Calculated properties

[OFR2] PdCa₂H₄ (No. 139), neutral Cu interstitial defect (Cuᵢ), 35-atom simulation cell, with respect to the elemental phases (remark: doubtful: it includes the strain energy of another functional's geometry): defect formation energy = 1.06 eV
[DFT-PBEsol] Sn₂AsTe (No. 164), neutral Sn vacancy (VSn) (next to 6 As), 36-atom simulation cell, with respect to the elemental phases: defect formation energy = 0.98 eV
[DFT (r2SCAN)] Ag₄Sc₃Ge₂ (No. 157), neutral native Ag interstitial (Agᵢ), 27-atom simulation cell, with respect to the elemental phases: defect formation energy = 2.60 eV
[SevenNet-0+D3(BJ) (machine-learned potential)] ordered RbSr₀.₅Ca₀.₅As (No. 115), neutral Rb antisite on the Sr site (RbSr), 24-atom simulation cell, with respect to the elemental phases: defect formation energy = 1.84 eV
[r²SCAN+D4] LaGaAl3 (I4mm), neutral Al vacancy (5-fold site), 45-atom cell, from the pure elements (remark: doubtful: it includes the strain energy of another functional's geometry): defect formation energy = 0.58 eV
[hybrid DFT (HSE06)] Au₂LaGe₂ (No. 139), neutral La vacancy (VLa), 25-atom simulation cell, with respect to the elemental phases (remark: doubtful: it includes the strain energy of another functional's geometry): defect formation energy = 4.57 eV
[MACE-MPA-0+D3(BJ) (machine-learned potential)] Bi₂ScNaO₆ (No. 146), neutral native O interstitial (Oᵢ), 30-atom simulation cell, with respect to the elemental phases: defect formation energy = 0.75 eV
[BEEF-vdW] In₆P₂As₃Sb (No. 156), neutral In vacancy (VIn) (site 2 of 6), 36-atom simulation cell, with respect to the elemental phases (remark: doubtful: it includes the strain energy of another functional's geometry): defect formation energy = 1.44 eV
[DFT-PBEsol] ZnPd₆Zr (No. 123), neutral Zn antisite on the Pd site (ZnPd) (site 2 of 2), 32-atom simulation cell, with respect to the elemental phases: defect formation energy = -0.54 eV
[PET-OMat-S (machine-learned potential)] TiZr₂Te₆, neutral Ti antisite on the Zr site (TiZr) in a sheet, 27-atom simulation cell, with respect to the elemental phases: defect formation energy = 0.61 eV
[DFT-PBEsol] ordered In₀.₅Al₀.₅As₀.₅Sb₀.₅ (No. 160), neutral Sb antisite on the Al site (SbAl), 28-atom simulation cell, with respect to the elemental phases: defect formation energy = 1.92 eV
[r²SCAN+D3(BJ)] AlAg₅ (No. 123), neutral Ag vacancy (VAg) (site 3 of 3), supercell of 24 atoms, under silver-rich conditions: defect formation energy = 1.04 eV
[DFT (LDA)] Al₄Nb₂La (No. 139), neutral Nb vacancy (VNb), 28-atom simulation cell, with respect to the elemental phases (remark: doubtful: it includes the strain energy of another functional's geometry): defect formation energy = 2.40 eV
[optB88-vdW] LaZnHfAs3 (P21/m), neutral As vacancy (next to 2 Hf, 3 La and 1 Zn), 24-atom cell, from the pure elements (remark: doubtful: it includes the strain energy of another functional's geometry): defect formation energy = 2.31 eV
[hybrid DFT (HSE06)] Sn₃Pd₂Ca₃ (No. 2), neutral Ca vacancy (VCa) (14-fold site), 32-atom simulation cell, with respect to the elemental phases (remark: doubtful: it includes the strain energy of another functional's geometry): defect formation energy = 2.18 eV
[PET-OMat-S (machine-learned potential)] InPd₃ (No. 194), neutral In antisite on the Pd site (InPd), supercell of 24 atoms, under palladium-rich conditions: defect formation energy = 1.45 eV
[DFT (r2SCAN)] InPt₃ (No. 12), neutral Pt vacancy (VPt) (site 1 of 3), supercell of 32 atoms, under indium-rich conditions: defect formation energy = 0.19 eV
[DFT-PBEsol] Sc6NiZn5 (Cmmm), neutral Zn-on-Sc antisite (next to 1 Ni, 6 Sc and 7 Zn), 36-atom cell, from the pure elements: defect formation energy = 0.67 eV
[DFT (r2SCAN)] Cu₄Sc₃Y (No. 123), neutral Y antisite on the Sc site (YSc) (site 1 of 3), 32-atom simulation cell, with respect to the elemental phases: defect formation energy = 0.29 eV
[r²SCAN+SOC] Ga5NAs4 (Imm2), neutral As vacancy (site 1 of 2), 30-atom cell, from the pure elements (remark: doubtful: it includes the strain energy of another functional's geometry): defect formation energy = 2.98 eV
[BEEF-vdW] Al₅Rh₄Ir (No. 123), neutral Al antisite on the Ir site (AlIr), 40-atom simulation cell, with respect to the elemental phases (remark: doubtful: it includes the strain energy of another functional's geometry): defect formation energy = 2.53 eV
[DFT-PBEsol] In₂IrO₆ (No. 58), neutral F interstitial defect (Fᵢ), 36-atom simulation cell, with respect to the elemental phases: defect formation energy = -0.44 eV
[hybrid DFT (HSE06)] YZr2Cu9 (R-3m), neutral Cu vacancy (site 2 of 3), 36-atom cell, from the pure elements (remark: doubtful: it includes the strain energy of another functional's geometry): defect formation energy = 0.84 eV
[DFT (r2SCAN)] Ba2SrAg2 (P4/mbm), neutral Sr-on-Ba antisite, 30-atom cell, from the pure elements: defect formation energy = 0.00 eV